First-principles data

Formula, Case, Functional, Remark, Effective Hubbard correlation energy U of the defect at charge +1 [eV]
near-interface V_O for SiO2 on the polar c-plane faces of 4H-SiC, "4.0 Å into a-SiO2 from interface 1, SiO2/4H-SiC(0001) (Si face), 2 Si neighbors", TASK, one site in one model; a nearby site is lower; a lower state of another sort isn't counted; the same calculation in HSE06 missed its lab check, -0.33